DFT results

crystal; space group; case; functional; remark; result
FeSeS; Pmn2_1; evaluated at temperature T = 600 K; DFT-r2SCAN; -; "lattice thermal conductivity within one 100 nm grain (a) 12 W/(m K); lattice thermal conductivity within one 100 nm grain (b) 8.6 W/(m K); lattice thermal conductivity within one 100 nm grain (c) 9.3 W/(m K)"
WMo2Te6; P3m1; -; r2SCAN and r2SCAN+rVV10; signs depend on the cell's orientation; "ions' part of the Pockels coefficient (r33) 0.05 pm/V; ions' part of the Pockels coefficient (r22) 0.03 pm/V; ions' part of the Pockels coefficient (r51) 0.00 pm/V; ions' part of the Pockels coefficient (r13) 0.00 pm/V"
AgCu2TaSe4; P-42m; -; DFT-HSE06; -; "electronic permittivity 5.71; refractive index 2.39; birefringence 0.093; reflectance below the gap 0.168; electronic polarisability 28.2 Å³ per formula unit"
BeCdSi2P4; I-4; -; DFT-r2SCAN; without LO-TO splitting; top optical phonon 519 cm⁻¹